Simulation summary

With r2SCAN meta-GGA, we obtain for AlZn3Cu4Ca2 (space group P-4m2, tetragonal) a reflectivity for light of wavelength 450 nm of 72 %, a reflectivity for light of wavelength 550 nm of 82 %, a reflectivity for light of wavelength 633 nm of 84 % and a reflectivity for light of wavelength 650 nm of 84 %.
With r2SCAN meta-GGA, we obtain for K2Li3IrO6 (space group C2/m) a volume per atom of 12.9 Å^3/atom.
With r2SCAN meta-GGA, we obtain for ReK4N3 (space group C2/c, monoclinic) a minimum rhenium–nitrogen bond distance d_min of 1.80 Å and a minimum potassium–nitrogen bond distance d_min of 2.73 Å.
Calculations on IrRhV2Ge2 (space group Pm, monoclinic) with r2SCAN meta-GGA yield a Ge 4s orbital occupancy per atom of 1.4, a mean energy of the filled germanium 4s states measured from the valence band edge of -8.92 eV, a Ge 4p orbital occupancy per atom of 3.1 and a mean energy of the filled germanium 4p states measured from the valence band edge of -3.14 eV.
With r2SCAN+U, we obtain for NpLiF6 (space group C2/m, monoclinic) an E above hull of 0.0 meV per atom and a ρ_calc of 4.81 g/cm3.
Calculations on MoYSr2O6 (space group P2_1/c, monoclinic) with r2SCAN+U yield a logarithmic volume derivative of the magnetic moment of 0.58 and a B of 145 GPa.
Calculations on Ca2MnIrO6 (space group P21/c) with HSE06 hybrid DFT yield a calculated E_g^dir of 1.08 eV.
With r2SCAN meta-GGA, we obtain for BiNi2As (space group Pbcm, orthorhombic) a density of states at the Fermi energy including spin-orbit interaction of 0.62 per eV per atom.
Calculations on MgPdO3 (space group R3c) with r2SCAN meta-GGA yield a G-modulus of 96.7 GPa, a modulus of elasticity in tension of 247 GPa, a ν of 0.28, a ρ_calc of 5.74 g/cm3, a B of 186 GPa and a universal anisotropy of 0.47.
Calculations on La3OS3 (space group Pnma, orthorhombic) with r2SCAN meta-GGA yield a mean Bader basin volume V_Bader of La of 21.5 Å³, a mean Bader basin volume V_Bader of O of 14.4 Å³ and a mean Bader basin volume V_Bader of S of 27.8 Å³.
With r2SCAN+rVV10, we obtain for ThCaCs2Te4 (space group P2/m, monoclinic) an EFG tensor eigenvalue V_zz for Ca of 0.60 ×10²¹ V/m², a η_Q(Ca) of 0.29, a Ca quadrupolar coupling magnitude of 0.592 MHz, a highest ν_NQR(Ca) of 0.126 MHz, an EFG tensor eigenvalue V_zz for Th of -13.4 ×10²¹ V/m² and a η_Q(Th) of 0.59.
Calculations on Al2GaV5 (space group I4/mmm, tetragonal) with r2SCAN meta-GGA yield a maximum local spin magnetic moment μ_spin within a sphere of 0.93 μB, a mean spin splitting ⟨ΔE_s⟩ of the filled bands (topmost 1 eV) of 0.162 eV, a mean spin splitting ⟨ΔE_s⟩ of the empty bands (lowest 1 eV) of 0.12 eV and a maximum current spin polarization of 11 %.
With r2SCAN meta-GGA, we obtain for Rh4Cr (space group I4/mmm, tetragonal) a plasma energy of 5.22 eV, a square root of the mean-square Fermi velocity of 3.69 ×10⁵ m/s, an electrical resistivity times electron MFP of 7.42 ×10⁻¹⁶ Ω m², a smallest principal plasma frequency of 3.17 eV, an ω_p,max of 5.99 eV and a figure of merit ρλ along the optimal transport axis of 5.85 ×10⁻¹⁶ Ω m².
Calculations on AgPSe (space group Pnma, orthorhombic) with r2SCAN meta-GGA yield an imaginary part of the interband dielectric function at 0.5 eV of 1.5, an imaginary part of the interband dielectric function at 0.75 eV of 1.3, an imaginary part of the interband dielectric function at 1 eV of 1.8, an imaginary part of the interband dielectric function at 1.25 eV of 1.6, an imaginary part of the interband dielectric function at 1.5 eV of 2.4 and an imaginary part of the interband dielectric function at 2 eV of 5.2.
Calculations on V2ZnO4 (space group P1, triclinic) with r2SCAN+U yield a 44 component of the elastic stiffness tensor in Voigt notation of 61.9 GPa, a 55 component of the elastic stiffness tensor in Voigt notation of 61.3 GPa, a 66 component of the elastic stiffness tensor in Voigt notation of 70.8 GPa, a 14 component of the elastic stiffness tensor in Voigt notation of 15.9 GPa, a 15 component of the elastic stiffness tensor in Voigt notation of 1.4 GPa and a 16 component of the elastic stiffness tensor in Voigt notation of 2.2 GPa.
Calculations on SrK2F6 (space group P-1, triclinic) with r2SCAN shifted to the HSE06 gap yield a 589 nm refractive index for polarization 33° off the c-axis of 1.40, a n(589 nm) at 45° from the a axis of 1.41 and a 589 nm refractive index along an indicatrix axis inclined at 29° to b of 2.57.
Calculations on Ti4NbIr (space group C2/m) with r2SCAN meta-GGA yield a K_0 of 155 GPa.
With r2SCAN meta-GGA, we obtain for Ga3Pt4ZrSr2 (space group P-4m2, tetragonal) an EFG tensor eigenvalue V_zz for Sr of 2.51 ×10²¹ V/m², a η_Q(Sr) of 0.12, a Sr quadrupolar coupling magnitude of 18.5 MHz, a highest ν_NQR(Sr) of 3.08 MHz, an EFG tensor eigenvalue V_zz for Zr of 5.23 ×10²¹ V/m² and a η_Q(Zr) of 0.00.
Calculations on Sc3AgZn8 (space group P3m1) with r2SCAN meta-GGA yield a smallest zinc–zinc separation d_min of 2.52 Å, a minimum scandium–zinc bond distance d_min of 2.98 Å and a minimum silver–zinc bond distance d_min of 3.00 Å.
Calculations on BaNi2As4 (space group Immm) with r2SCAN meta-GGA yield a minimum nickel–arsenic bond distance d_min of 2.27 Å and a minimum barium–arsenic bond distance d_min of 3.50 Å.
With r2SCAN meta-GGA, we obtain for BiCo6La12 (space group Im-3, cubic) a smallest cobalt–cobalt separation d_min of 2.27 Å, a minimum lanthanum–cobalt bond distance d_min of 2.77 Å and a minimum lanthanum–bismuth bond distance d_min of 3.77 Å.
Calculations on Pt4Pd4Sb (space group I4/mmm, tetragonal) with r2SCAN meta-GGA yield a Pd 4d orbital occupancy per atom of 9.3, a centroid of the occupied Pd 4d PDOS (E_F = 0) of -2.84 eV, a Pt 5d orbital occupancy per atom of 9.0, a centroid of the occupied Pt 5d PDOS (E_F = 0) of -3.11 eV, a Sb 5s orbital occupancy per atom of 1.5 and a centroid of the occupied Sb 5s PDOS (E_F = 0) of -10.44 eV.
Calculations on GeH3Cl (space group Cmc21) with r2SCAN+rVV10 yield a formation energy from the elements of -0.25 eV per atom.
With r2SCAN+rVV10, we obtain for C40H24N6O8Zn2 (space group P-1, triclinic) a hole density-of-states effective mass of 4.5 m_e, a VB effective density of states at 300 K of 2.4e+20 per cm³ and a valence-band separation E_v1 − E_v2 of 0.09 eV.
With r2SCAN+rVV10, we obtain for gadolinium-155 Mössbauer spectra of InGdBa2S5 (space group Cmc2_1, orthorhombic) a Gd isomer shift relative to the SmPd3 source of 0.49 mm/s, a gadolinium nuclear quadrupole coupling e²Qq of -2.04 mm/s, an EFG tensor eigenvalue V_zz for Gd of -4.63 ×10²¹ V/m² and a η_Q(Gd) of 0.88.
With r2SCAN+rVV10, we obtain for Au2SrTe2 (space group P-3m1, trigonal) a volume-specific absorption cross-section σ_abs/V of a small sphere in H₂O (400–700 nm) of 9.1 μm²/μm³ and a volume-specific absorption cross-section σ_abs/V of a small sphere in H₂O (700–1350 nm) of 3.5 μm²/μm³.
Calculations on ZrCeCa2As4 (space group P2/m, monoclinic) with r2SCAN + spin-orbit coupling yield a spin-orbit split-off energy of 0.095 eV, a spin-orbit-induced spin splitting in the valence band of 0.00 meV, a VB spin-splitting coefficient α of 0.00 eV Å, a spin-orbit-induced spin splitting in the conduction band of 0.00 meV and a k-linear conduction-band spin-splitting coefficient of 0.00 eV Å.
With r2SCAN meta-GGA, we obtain for Ga6Cr2Hf3 (space group Pmmn, orthorhombic) a minimum chromium–gallium bond distance d_min of 2.56 Å, a smallest gallium–gallium separation d_min of 2.58 Å and a minimum hafnium–gallium bond distance d_min of 2.72 Å.
With r2SCAN+rVV10, we obtain for AlHgCs2Br5 (space group I4mm, tetragonal) a minimum aluminum–bromine bond distance d_min of 2.35 Å, a minimum mercury–aluminum bond distance d_min of 3.57 Å and a minimum cesium–bromine bond distance d_min of 3.70 Å.
Calculations on CaIrGaSn (space group Amm2) with r2SCAN meta-GGA yield an Ir 5d orbital occupancy per atom of 8.3, a centroid of the occupied Ir 5d PDOS (E_F = 0) of -2.60 eV, a Ga 4s orbital occupancy per atom of 1.3, a centroid of the occupied Ga 4s PDOS (E_F = 0) of -6.46 eV, a Ga 4p orbital occupancy per atom of 2.3 and a centroid of the occupied Ga 4p PDOS (E_F = 0) of -3.09 eV.
Calculations on MoPd2 (space group Immm) with r2SCAN meta-GGA (remark: metallic, and in good metals electrons carry most of the heat) yield a B/G of 2.30, a longitudinal acoustic velocity of 5.74 km s⁻¹, a transverse speed of sound of 3.01 km s⁻¹, a Debye velocity of 3.37 km s⁻¹, a Debye temperature (Θ_D) of 409 K and a minimum lattice thermal conductivity of 1.1 W m⁻¹ K⁻¹.
Calculations on WDyBa2O6 (space group C2/m, monoclinic) with r2SCAN+U (remark: 4f levels left out) yield a calculated E_g^dir of 1.07 eV and a calculated E_g (with SOC) of 0.99 eV.